DFT results

Formula	Symmetry	Method	Excess enthalpy over a mechanical mixture of Pnma NbRhP and Pnma NbRhAs [meV/atom]
Rh4Nb4AsP3	#6	RPA@r2SCAN	8.983